At the HSE level, Fe$_{4}$MoHf in No. 216 shows a density of states within about 0.4 eV of the Fermi energy of 0.404 states/eV per atom, an electron spin polarization in an energy window around E$_{F}$ of 55.15 % and a largest single-site spin moment (m$_{max}$) of 2.804 μB.
According to DFT-LDA, Fe$_{4}$Mn in No. 139 has a density of states within about 0.2 eV of the Fermi energy of 1.173 states/eV per atom, an electron spin polarization in an energy window around E$_{F}$ of 39.26 % and a largest single-site spin moment (m$_{max}$) of 2.132 μB.
At the GGA-PBEsol level, a neutral H interstitial in MgCdZn4Te6 in P1 (36-atom cell, from the pure elements) shows a defect formation enthalpy ΔH$_{f}$ of 2.0 eV.
According to GGA-PBEsol, PbSnPd$_{6}$Mg$_{4}$ in No. 12 has a formation enthalpy of -0.6 eV atom⁻¹.
At the MACE-MPA-0 (machine-learned potential) level, LaSnSbO6 in P312 shows a bulk elastic modulus of 124 GPa.
According to DFT-LDA, the neutral Se vacancy (V$_{\mathrm{Se}}$) in Ga$_{2}$TeSe in No. 187 (32-atom supercell, referenced to the pure elements) (remark: doubtful: it includes the strain energy of another functional's geometry) has a defect formation enthalpy ΔH$_{f}$ of 2.9 eV.
At the DFT-LDA level, Ge-site Ti (Ti$_{\mathrm{Ge}}$) in GeCu$_{2}$O$_{4}$ in No. 15 (1 of 4 replaced) (remark: doubtful: it includes the strain energy of another functional's geometry) shows a substitutional energy of -3.9 eV.
According to HSE, the SnNaF$_{2}$Br (010) surface in No. 11 (8.1 Å thick layer) has an electron affinity of 1.9 eV.
According to DFT-LDA, Si substituting for As in Ca2AlGeAs in P-1 (1 in 6) (remark: doubtful: it includes the strain energy of another functional's geometry) has a substitutional energy of 2.4 eV.
According to BLYP+D3(BJ), BaPbAlBiO6 in F-43m, No. 216 (remark: doubtful: the cell and its end members may not have kept one structure) has a ΔH$_{mix}$ relative to Ba$_{2}$AlBiO$_{6}$ (Fm$\bar{3}$m) and Pb$_{2}$AlBiO$_{6}$ (Fm$\bar{3}$m) of 0.148 meV atom⁻¹.
According to HSE, the neutral W vacancy (V$_{\mathrm{W}}$) (site 1 of 8) in W$_{8}$NbTa$_{3}$ in No. 156 (36-atom supercell, referenced to the pure elements) (remark: doubtful: it includes the strain energy of another functional's geometry) has a defect formation enthalpy ΔH$_{f}$ of 4.6 eV.
According to rigid-ion Morse (force field), the (10-10) surface of BaCoO2 in P3121 (11.5 Å film) has a surface energy σ of 1.1 J/m2.
According to AM05, the Cd$_{3}$O$_{2}$S (010) surface in No. 9 (17.0 Å thick layer) has an IP of 5.7 eV.
According to r²SCAN, Co substituting for Ti (7-fold site) in Ti5Te4 in I4/m (1 in 15) has an a-axis length of 10.25 Å, a lattice parameter c of 3.783 Å, a ⟨d$_{NN}$⟩ (dopant site, 7-fold coordination) of 2.630 Å and a relative change in volume per atom of 1.840 %.
According to r²SCAN, Mg2Co3CuO6 in Pm (remark: not the ground state) has a formation enthalpy of -1.6 eV atom⁻¹.
According to GGA-PBEsol, Ga$_{2}$ZnMgSc$_{4}$ in No. 123 has a V/N of 19 Å3/atom.
According to r²SCAN+rVV10, Ti-site Ta (Ta$_{\mathrm{Ti}}$) (site 3 of 3) in Ti$_{3}$PbO$_{7}$ in No. 11 (1 of 12 replaced) has a substitutional energy of 1.3 eV.
According to r²SCAN+SOC, the GaGe$_{2}$Bi (110) surface in No. 122 (8.5 Å thick layer) has a density of states within about 0.2 eV of the Fermi energy of 0.170 states/eV per atom.
According to GGA-PBEsol, the AlAg$_{2}$Mn$_{2}$S$_{6}$ (010) surface in No. 12 (10.1 Å thick layer) has a net spin moment of 0.6 μ_B/atom.
According to PET-OMat-S (machine-learned potential), Zr$_{4}$N$_{3}$ in No. 139 has a shear modulus (VRH average) of 109.8 GPa, a VRH Young's modulus of 277.3 GPa, an elastic stiffness constant C$_{11}$ of 381.4 GPa, an elastic stiffness constant C$_{12}$ of 109.0 GPa, an elastic stiffness constant C$_{13}$ of 109.3 GPa and an elastic stiffness constant C$_{33}$ of 338.2 GPa.
At the HSE level, the (100) surface of K5AuCl4 in C2/m (12.9 Å film) shows a theoretical E$_{g}$^dir of 3.721 eV.
At the DFT-LDA level, the Sn$_{2}$AgPd$_{2}$ (10$\bar{1}$0) surface in No. 164 (3.9 Å thick layer) shows an E$_{vac}$ − E$_{F}$ of 4.8 eV.
According to GGA-PBEsol, the neutral Mg vacancy (V$_{\mathrm{Mg}}$) (next to 8 Mg, 2 Sr and 2 Zn) in ZnMg$_{4}$Sr in No. 51 (24-atom supercell, referenced to the pure elements) has a defect formation enthalpy ΔH$_{f}$ of 0.9 eV.
According to r²SCAN, the Ni$_{5}$Fe (010) surface in No. 65 (10.4 Å thick layer) (remark: doubtful: it includes the strain energy of another functional's geometry) has a surface energy σ of 2.5 J/m2.